Simulation summary

The band of the bend of SiH bonded to three Si (mixed with the bend of SiH bonded to Ge and two Si; one mode per cell) at the reacting site before the step SiH2Cl2(g) → SiHCl2* + H* (at two bonded surface atoms (bare Ge and bare Ge)) on Si(110) with adsorbed H covering the rest of the surface (1.3 nm² cell) was studied in PBEsol (remark: not checked against measurements), where its IR intensity per cell with the field normal to the surface equals 0.0 km/mol.

Within rev-vdW-DF2, the band of the antisymmetric deformation of CH3 bonded to C (mixed with the antisymmetric deformation of CH3 bonded to O; 2 modes per cell) at the reacting site after the step O-H* + Si(nPr)(OMe)3 → O-Si(nPr)(OMe)2* + MeOH on α-cristobalite SiO2(101) surface with 4.9 single silanol groups per nm² (1.6 nm² cell) (remark: not checked against measurements; the product may have lower forms) is found to have an IR intensity per cell with the field normal to the surface of 11 km/mol.